First-principles data

Compound & Case & Functional & Remark & Result \\
\hline
near-interface oxygen vacancy in a-Al2O3/a-In3GaZn2O8 & 2.3 Å from interface 1 in a-In3GaZn2O8, coordinated by 2 Ga and 1 Zn & HSE06 hybrid DFT & one site in one model; this method missed its lab check & Fermi-contact term A_iso for Ga-69, atom of highest spin density, q = +1 1742.1 MHz \\
an O vacancy near the interface of amorphous Al2O3 on amorphous InGaZn4O7 & 1.0 Å into the amorphous InGaZn4O7 from interface 1, at a site bonded to 1 Al + 2 Ga + 1 Zn & HSE06 hybrid DFT & one site in one model; this method missed its lab check & Fermi-contact term A_iso for Ga-69, atom of highest spin density, q = +1 3524.7 MHz \\
near-interface oxygen vacancy in a-Al2O3/a-InGaZnO4 & 3.9 Å from interface 2 in a-InGaZnO4, coordinated by 3 Ga and 1 Zn & HSE06 hybrid DFT & one site in one model; this method missed its lab check & Fermi-contact term A_iso for Ga-69, atom of highest spin density, q = +1 1466.9 MHz \\
O vacancy with 2 H added, near the interface between amorphous SiO2 and the amorphous InGaZnO4 beneath it (model 2) & d_int = 3.2 Å (in a-InGaZnO4, from interface #1) & HSE06 hybrid DFT & one site in one model; the passivant doesn't stay bonded at the defect; this method missed its lab check & Fermi-contact term A_iso for Ga-69, atom of highest spin density, q = +3 4419.1 MHz \\
near-interface V_N in a pseudomorphic Al0.25Ga0.75N/GaN(0001) heterostructure & in GaN, 1.6 Å from interface 1 (GaN (0001), Ga face, against Al0.25Ga0.75N), 4 Ga neighbours & HSE06 hybrid DFT & one site in one model; this method missed its lab check & Fermi-contact term A_iso for Ga-69, atom of highest spin density, q = +2 72.7 MHz \\
an N vacancy with added F near the interface of SiO2 on the polar faces of GaN & 1.3 Å into the GaN from interface 1, the Ga face, (0001), of GaN against SiO2 & HSE06 hybrid DFT & one site in one model; its depth differs with its charge; this method missed its lab check & Fermi-contact term A_iso for Ga-69, atom of highest spin density, q = +1 4509.2 MHz \\
O vacancy with added 2 H near the interface of amorphous Al2O3 on β-Ga2O3(-201) & 1.1 Å into the β-Ga2O3 from interface 1 & HSE06 hybrid DFT & one site in one model; the passivant doesn't stay bonded at the defect; this method missed its lab check & Fermi-contact term A_iso for Ga-69, atom of highest spin density, q = +3 2847.3 MHz \\
near-interface oxygen vacancy in a-HfO2/a-InGa3Zn2O8 & 1.4 Å from interface 1 in a-InGa3Zn2O8, coordinated by 2 Ga and 1 Hf & HSE06 hybrid DFT & one site in one model; this method missed its lab check & Fermi-contact term A_iso for Ga-69, atom of highest spin density, q = +1 1531.1 MHz \\